First-principles data

monazite-type BiPO4 in P21/c, temperature: 300 by Boltzmann equation in r2SCAN => lattice thermal conductivity (κ_xx + κ_yy + κ_zz)/3 at room temperature in r2SCAN 1.47 W/mK, lattice thermal conductivity along the least conductive direction at room temperature (BTE, r2SCAN) 1.26 W/mK, ratio of maximum to minimum directional lattice thermal conductivity at room temperature from the Boltzmann transport equation with the r2SCAN functional 1.41, mean fractional phonon linewidth ⟨Γ/ω⟩ at room temperature from r²SCAN 4.2 %, ratio of coherence conductivity κ_c to total lattice thermal conductivity κ_L at room temperature (BTE with the r2SCAN functional) 28 %
Ca2GaSbO6 in P21/c by r²SCAN => electron effective mass m* 0.47 mₑ